Compound	Space group	System	Theory	Remark	Result
alpha-quartz silicon dioxide	#154	defect pair of a substitutional B impurity at the Si site and a substitutional N impurity at the O site, 0 charge state, S = 1, near-C1 symmetry	DD-PBE0 on HSE06 geometries	the ground state is unsure; HSE06, which gave the structure, may spread the hole too far	total spin-up minus spin-down population of the B atoms -0.02 electrons; total spin-up minus spin-down population of the N atoms 1.81 electrons; total spin-up minus spin-down population of the O atoms 0.20 electrons; total spin-up minus spin-down population of the Si atoms 0.01 electrons
wurtzite GaN	P63mc	B on Ga's site next to B on Ga's site, charge +1, spin 1/2, about C1 symmetry	DD-PBE0 on HSE06 geometries	-	total spin-up minus spin-down population of the B atoms -0.01 electrons; total spin-up minus spin-down population of the Ga atoms 0.00 electrons; total spin-up minus spin-down population of the N atoms 1.01 electrons
diamond cubic elemental silicon	-	defect pair of a substitutional B atom and a substitutional N atom, charge state -1, total spin 1/2, approximate point group C3v	r2SCAN on HSE06 geometries	sensitive to the k-mesh	total spin-up minus spin-down population of the B atoms 0.40 electrons; total spin-up minus spin-down population of the N atoms 0.03 electrons; total spin-up minus spin-down population of the Si atoms 0.57 electrons
m-hafnium dioxide	-	B interstitial, charge state -2, total spin 1/2, approximate point group C1	DD-PBE0 on HSE06 geometries	this charge is never the stable one	total spin-up minus spin-down population of the B atoms 0.44 electrons; total spin-up minus spin-down population of the Hf atoms 0.26 electrons; total spin-up minus spin-down population of the O atoms 0.30 electrons